r²SCAN run on a-InGaZnO4 obtained at a quenching rate of 270 K ps⁻¹, O atom (neighbours Ga at 1.83 Å (which has 3 O), In at 2.05 Å (4 O), In at 2.15 Å (6 O); 3.7 Å from the defect) at an O vacancy holding one H (charge 0; as H on metal; the missing O was bonded to 2 In and 1 Ga; nearest metals In at 2.0 Å, In at 2.1 Å, Ga at 2.2 Å, Ga at 3.4 Å and In at 3.5 Å) (remark: not checked against measurements; a learned potential made the glass; the structure isn't a minimum in HSE06; this form is never the stable one in HSE06) finished: ¹⁷O isotropic hfcc = -46.7 MHz, smallest-magnitude principal component of the oxygen-17 hyperfine interaction = -31.6 MHz, intermediate-magnitude principal value of the ¹⁷O hyperfine tensor = -32.0 MHz, ¹⁷O hyperfine tensor eigenvalue of greatest magnitude = -76.5 MHz